First-principles data

We ran HSE06 on a Si vacancy (v_Si) in diamond cubic silicon [Fd-3m, cubic] (charge -1, spin 1/2, about C2v symmetry, nucleus: Si with 4 Si at 2.36 to 2.38 Å, 4.05 Å from the atom with the most spin, mean of 2 alike) (remark: not the lowest state that a search found; the ground state is unsure) and found that its Voronoi spin population of the atom is 0.032 electrons, its l = 0 projected spin population in the atom's PAW sphere is 0.003 electrons, its p-orbital spin population in the atom's PAW sphere is 0.011 electrons and its d-projected spin magnetization within the atom's PAW sphere is 0.001 electrons.